Simulation summary

We ran DFT-HSE06 on Au on Al's site in GaAl7N8 (space group Cm) (an ordered alloy, on the 2a site with 4 N neighbours at a mean 1.90 Å) and found that its distance from the Au atom to its nearest neighbour, N (charge -2) is 2.21 Å and its displacement of the Au atom from the lattice site (charge -2) is 0.21 Å.
When the etch step (*C)2(*CH)CH + HCl(g) → (*C)2CHCl + *CH2 (HCl breaking the C-C dimer bond) on mono-H-terminated diamond(100)-(2×1) with one H per dimer atom (1.01 nm² cell) is calculated with HSE06-D3(BJ)//r²SCAN+rVV10 (remark: its k-points omit Γ, so the gap may be too wide; the saddle covers only a later part of the step), the theoretical gap of the thin slab with its surface states (at the transition state) is 2.86 eV.